First-principles data

VIn₂NaF₆ (space group R-3m, rhombohedral) by r2SCAN+U shifted to the HSE06 gap -> onset of direct absorption at 1 per μm 4.34 eV, calculated onset above band gap 1.06 eV, onset of direct absorption at 10 per μm 5.29 eV, direct absorption at 589 nm 0.00 per μm, efficiency of an ideal solar cell 0.5 μm thick by direct absorption 0.1 %
PbZr₂C MAX phase by r2SCAN -> resistivity times mean free path along worst axis 40.1 ×10⁻¹⁶ Ω m²
Ga₂Ti₅Te₂ (space group Cmce, orthorhombic) by r2SCAN -> formation energy -0.63 eV/atom
VTiO₄ (space group Pmn2₁, orthorhombic) by r2SCAN+U -> quadrupole coupling size (V) 7.88 MHz, highest NQR line (V) 1.69 MHz